Computed values

Task: estimate the r²SCAN+rVV10 result for Cu4HgSi2Te7 (C2, No. 5).
Answer: mass per unit volume 6.23 g/cm³, energy relative to the most stable decomposition products 11 meV/atom and cohesive energy 3.27 eV per atom

Task: estimate the r²SCAN result for scandium ruthenium molybdenum oxide (ScRuMoO6) (C2, No. 5) (remark: the magnetic order is undecided).
Answer: maximum atomic magnetic moment μ_max 0.64 μB, spontaneous magnetization 0.00 T and E(lowest non-FM order) − E(FM) -1 meV per magnetic atom

Task: estimate the r²SCAN result for Ag2HfGeO5 (C2/m, No. 12) (without spin polarization).
Answer: volume 14 Å³/atom

Q: What does r²SCAN give for iron gallium germanide (Fe6GaGe) (P-6m2, No. 187)?
A: The formation energy per atom is -0.1 eV per atom.

Q: What does r²SCAN give for lanthanum scandium germanide (La3ScGe3) (Cc, No. 9)?
A: The formation energy per atom is -0.9 eV per atom.

Q: What does r²SCAN give for magnesium cobalt germanide (MgCoGe) (Pnma, No. 62)?
A: The maximum atomic magnetic moment μ_max is 0.83 μB, the spontaneous magnetization is 0.00 T, the modulus of the electron spin polarization P(E_F) is 0.00 % and the E(lowest non-FM order) − E(FM) is -18.3 meV per magnetic atom.

Task: estimate the r²SCAN result for zinc aluminum chromium nitride (Zn3AlCrN4) (P1, No. 1) (remark: the magnetic order is undecided).
Answer: net magnetic moment μ 0.1 Bohr magnetons per atom

Task: estimate the r²SCAN+DMFT at 600 K with a fixed double counting, paramagnetic result for intermetallic MgCoRh2 (Fm-3m, No. 225) (double counting: fixed, bands: r2scan, kelvin: 600).
Answer: paramagnetic DMFT band gap 0.0 eV, largest PM-state long-lived site magnetic moment along one axis calculated with DMFT 1.47 μB and largest instantaneous local magnetic moment along one axis from DMFT 1.88 μB

Q: What does r²SCAN+U+rVV10 give for bismuth cobalt gallium oxide (BiCo2GaO5) (Pca21, No. 29)?
A: The mass per unit volume is 6.82 g/cm³ and the energy relative to the most stable decomposition products is 55 meV/atom.

Q: What does r²SCAN+rVV10 give for tantalum cobalt copper arsenide (TaCo3CuAs4) (Pm, No. 6)?
A: The mass per unit volume is 9.44 g/cm³, the energy relative to the most stable decomposition products is 90 meV/atom, the cohesive energy is 4.63 eV per atom and the density of states at the Fermi level is 0.38 per eV per atom.

Task: estimate the r²SCAN result for titanium ruthenium oxide (Ti2RuO) (C2/m, No. 12).
Answer: maximum atomic magnetic moment μ_max 0.32 μB, spontaneous magnetization 0.00 T, modulus of the electron spin polarization P(E_F) 0.00 % and E(lowest non-FM order) − E(FM) -6 meV per magnetic atom

Task: estimate the r²SCAN result for hafnium aluminum carbide (HfAlC) (Pmma, No. 51).
Answer: net magnetic moment μ 0.0 Bohr magnetons per atom

Task: estimate the r²SCAN result for a (0001)-oriented Na3As-type trilithium phosphide surface.
Answer: surface energy 0.5 J m-2

Task: estimate the r²SCAN result for NbSiO4 (I4/mcm, No. 140).
Answer: formation energy per atom -2.6 eV per atom

Q: What does r²SCAN give for ordered Li4Nb4W0.5Mo4.5B27 (P31m, No. 157)?
A: The net magnetic moment μ is 0.0 Bohr magnetons per atom.

Task: estimate the HSE06 fit to orders result for triiron tetraoxide (C2/m, No. 12) (transition: either).
Answer: Curie-Weiss temperature from HSE06 energy mapping -808 K